First-principles data

With r2SCAN+rVV10//rev-vdW-DF2, we obtain for the reaction Ru(EtCp)2* + O* → Ru(EtCp)* + cyclo[C(CH2CH3)(O)CHCHCHCH]* on Ru(10-15) precovered with 5.9 O per nm² (1.69 nm² cell) (remark: the same calculation in rev-vdW-DF2 missed its lab check on clean surfaces' barriers; the layer rearranges into a higher form than its reference, and a lower one may exist; the search may have missed a lower arrangement of the layer; only an estimate, as no saddle converged; the clean surface's cell may differ in width; the clean surface's value is doubtful) a difference in gas-referenced transition-state energy between the covered and clean surfaces (covered − clean) of 2.91 eV.